Computed values

compound; space group; system; theory; remark; result
reactant complex of the gas-phase ligand exchange VOCl3 + Al(N(CH3)2)3 → VO(N(CH3)2)Cl2 + Al(N(CH3)2)2Cl; -; singlet state; ωB97X-D3(BJ); -; "entropy at 298 K and 1 bar relative to the separated reactants -196.8 J/(mol K); O-Al distance (additional bond between the two reactants) 1.97 Å; O-Al Mayer bond order (additional bond between the two reactants) 0.48; total Hirshfeld charge on the first reactant's atoms -0.08 e"
N vacancy with added F near the interface of Si₃N₄ on the polar faces of GaN; -; GaN(0001)/a-Si₃N₄, Ga face, interface 1, distance 5.1 Å into a-Si₃N₄; TASK; "one site in one model; includes a wider rearrangement of the stack; the same calculation in HSE06 missed its lab check"; transition level above valence band of GaN (+2/0) 2.83 eV
SiF3I adsorbed on Si-terminated HfSi(210) (axes b < c < a); -; -; detailed balance with unit sticking on optB88-vdW//rev-vdW-DF2; the same calculation in rev-vdW-DF2 missed its lab check on binding energies; "log10 of the desorption rate constant in s⁻¹ (200 °C) 8.6; log10 of the desorption rate constant in s⁻¹ (300 °C) 9.8; log10 of the desorption rate constant in s⁻¹ (400 °C) 10.6"
hexagonal zirconium boride; P6/mmm, no. 191; vanadium replacing Zr; r²SCAN; "not checked against measurements; may not be converged with the cell's size"; solution energy (against bulk V and bulk Zr) 1.87 eV
HfSiO4; I41/amd; Si on Hf's site next to interstitial H, charge 0, spin 1/2, about C1 symmetry, nucleus: O with 1 H at 0.98 Å, 1 Si at 1.64 Å and 1 Hf at 2.28 Å, 2.87 Å from the atom with the most spin; r²SCAN on HSE06 geometries; this charge is never the stable one; "quadrupole coupling eQVzz/h of ¹⁷O -6.29 MHz; net spin on the atom (in its Voronoi cell) 0.027 electrons"
reaction HI* → H* + I* on Ru(0001) precovered with 2.9 tmm per nm²; -; 1.02 nm² cell, tmm: trimethylenemethane; harmonic transition-state theory on RPBE//rev-vdW-DF2; any barrier to entering the layer is left out; log10 of the reaction probability per collision from the gas (300 °C, if the layer doesn't block it) -13.4
hydroxyl-terminated α-Al₂O₃(0001) (15.3 μ-OH/nm²); -; "band of the Hf-O stretch of OH bonded to Hf (mixed with the symmetric Al-O stretch of OH bonded to two Al and Hf; one mode per cell) at the reacting site after the step O-HfCl3* + H2O → O-HfCl2(OH)* + HCl (earlier: HfCl4 binds at O-H and loses Cl as HCl), slab model with a cell area of 1.4 nm²"; r²SCAN+rVV10; the product may have lower forms; "mean length of the stretching bonds 1.972 Å; Cartesian force constant between the bond's two atoms (along the bond) 17.9 eV/Å²"
reaction AlH(dmap)* → AlH* + dmap* on Al/Cu-terminated θ-CuAl2(101); -; dmap: 1-dimethylamino-2-propoxide; rev-vdW-DF2; "the surface itself rearranges; DFT didn't follow the whole path"; "Al-O distance in the transition state (breaking bond) 2.51 Å; magnitude of the transition state's imaginary frequency (rigid slab) 53 cm-1; net Bader charge on the adsorbate in the transition state -0.43 e; zero-point correction to the forward barrier -0.04 eV"
bilayer of H-MoSTe (S-Mo-Te from the bottom) in AbA BcB stacking; -; atomic planes listed from the bottom, A/B/C for anions and a/b/c for cations; LDA; "not checked against measurements; rough, as the gap is nearly or fully closed"; calculated band gap 0.11 eV
attack of OH⁻, accompanied by N(CH₃)₄⁺, that cleaves the Si–Ge bond of Si(GeH₃)₂(OH)-GeH₃ (a molecular model of SiGe) in water; -; 1 M pre-complexed etchant, +3 explicit H2O, associative route; ωB97M-V/SMD//B3LYP-D4; "this method missed its lab check; the vibrations don't confirm a saddle"; electronic energy of the second transition state relative to the separated reactants (Si-Ge breaks) -73.8 kJ/mol
bare Au(111) substrate; -; ordered monolayer of the alkyne C6H10 (R-C≡CH → RCC* + ½ H2, R = butyl), packing density 4.58 molecules/nm², 1 per supercell; BEEF-vdW on rev-vdW-DF2 geometries; "this kind of calculation missed its lab check; such changes were mostly too negative; without the herringbone reconstruction"; change in work function on coating -1.99 eV
beta-gallium sesquioxide; -; Be–Li complex (Be_Ga–Li_Ga), charge 0, spin 1/2, on the Ga site with 4 O at a mean 1.84 Å and the Ga site with 4 O at a mean 1.84 Å, about C1 symmetry, nucleus: Be with 3 O at 1.61 to 1.65 Å, part of the defect, 3.09 Å from the atom with the most spin; r²SCAN on HSE06 geometries; -; "isotropic ⁹Be hyperfine coupling a 2.21 MHz; axial ⁹Be hyperfine coupling b (A∥ = a + 2b) -0.72 MHz; quadrupole coupling eQVzz/h of ⁹Be 1.62 MHz; net spin on the atom (in its Voronoi cell) -0.003 electrons"
the reaction Rh(C2H4)2(acac)* → Rh(C2H4)(acac)* + C2H4* on Rh(111) precovered with 5.7 NH per nm²; -; 1.57 nm² cell, acac: acetylacetonate; harmonic transition-state theory on r²SCAN+rVV10//rev-vdW-DF2; "the same calculation in rev-vdW-DF2 missed its lab check on clean surfaces' barriers; the barrier may be far too high, as the path may not begin at the reactant's lowest pose; any barrier to entering the layer is left out; DFT didn't follow the whole path; the slab's lower magnetic state isn't used; may be too fast, as any rise to the separated fragments isn't counted"; log10 of the reaction probability per collision from the gas (300 °C, if the layer doesn't block it) -1.2
wurtzite aluminium nitride; -; W replacing Al, charge state +1, 2 unpaired electrons; HSE06 (partly with r²SCAN force constants) + T-matrix; "not checked against measurements; the defect's scattering is probably a little low; a charged defect's resonance can depend on the cell's size; leaves out scattering by the defect's spin or reorientation"; lowest resonant phonon-scattering frequency (sharp or broad, from the scattering phase shifts) 2.4 THz
gaseous HfCl3(OAc); -; name: (acetato)trichlorohafnium; binary-encounter-Bethe (BEB) theory on G0W0 levels//ωB97X-D3(BJ); not checked against measurements; "peak total electron-impact ionization cross section 21.1 Å²; electron energy at the peak of the ionization cross section 77 eV"
substitutional germanium on an tantalum site in a-Ta₅₀C₂₅N₂₅; -; mean of the per-site values; RPBE on r²SCAN geometries; "not checked against measurements; a learned potential made the glass; only 2 sites gave a value; sites were chosen for an easy hop of the host's atom"; "binding energy to a neighbouring Ta vacancy (positive if they attract) -0.41 eV; barrier to hop into a neighbouring Ta vacancy 0.14 eV; activation energy of the vacancy hop relative to Ta's own (barrier difference less binding) -0.38 eV"
bare Ni(111) substrate; -; ordered monolayer of the phosphonic acid C12H11O3P (R-PO(OH)2 → RPO3H* + ½ H2, R = biphenyl-4-yl); rev-vdW-DF2; this kind of calculation missed its lab check; packing density with the lowest energy per molecule (out of 3.21, 3.85 and 4.81) 3.85 molecules/nm²
the reactant complex of the gas-phase abstraction Nb(CH3O)5 + O → Nb(CH3O)4(HCHO) + OH; -; triplet; PBE0-D3(BJ)//ωB97X-D3(BJ); not checked against measurements; enthalpy at 298 K relative to the separated reactants -71.1 kJ/mol
Sn(NMe2)4 adsorbed on hydroxylated rutile SnO2(110), with 4.7 terminal OH and 4.7 bridging OH per nm²; -; coverage 0.78 per nm², reacted: SnC8H25N4 (with H from the surface, on O); rev-vdW-DF2//r²SCAN+rVV10; "not checked against measurements; depends on the slab's thickness; other products may be lower"; reactive adsorption energy from the gas (negative if exothermic) -1.63 eV
GaAl3P4; P-43m; interstitial H, an ordered alloy; DD-RSH-CAM; "a lower state may be missing; this method missed its lab check"; "highest stable charge 1 e; lowest stable charge -1 e"
amorphous phase of Y₂Si₂O₇; -; reaction Si-O + HF → Si-F + H-O of one molecule with one Si-O bond, at one 1.57 Å bond of the attacked SiO4 unit, selected for low transition-state energy, the leaving O bound to 1 Si and 2 Y at 125° and 140° from the bond; r²SCAN on r²SCAN+rVV10 geometries; "not checked against measurements; a learned potential made the glass; other bonds change too; the search is unsure in glasses with a metal"; energy of the molecule beside the bond before it reacts (relative to the free gas and the empty glass) -0.08 eV
amorphous Ga-Zn oxide (Ga:Zn = 1:2); -; "O atom (neighbours Ga at 1.82 Å (which has 4 O), Ga at 1.89 Å (4 O), Ga at 1.91 Å (4 O); 2.5 Å from the defect) at an O vacancy (charge +2; the missing O was bonded to 2 Ga and 2 Zn; nearest metals Zn at 2.1 Å, Ga at 2.2 Å, Ga at 2.5 Å, Zn at 2.6 Å and Zn at 3.1 Å)"; LAK with a full core hole on r²SCAN geometries; "such values missed their lab check; a learned potential made the glass; includes a lasting rearrangement of the glass"; "shift of the onset of the O K-edge absorption (relative to the same atom without the defect) 0.14 eV; shift of the centroid of the O K-edge absorption (relative to the same atom without the defect) -0.07 eV"
gaseous GeH3(OH); -; name: hydroxygermane; binary-encounter-Bethe (BEB) theory on G0W0 levels//ωB97X-D3(BJ); not checked against measurements; electron energy at the peak of the ionization cross section 74 eV
zinc-blende gallium monoarsenide; -; Nb replacing Ga, ground-state structure at each charge state q; r²SCAN; -; isotropic principal value of the elastic dipole (positive if it expands the crystal) (charge 0) 3.9 eV